Computed values

compound, space group, system, method, remark, "thermodynamic transition level (0/-1) relative to the valence band maximum, uniaxial stress along [110] giving -1% strain, energetically preferred orientation [eV]"
3C-SiC, F-43m, "Ni on Si's site, in its lowest form at each charge", HSE06, it may have changed its form; not checked against measurements, 0.952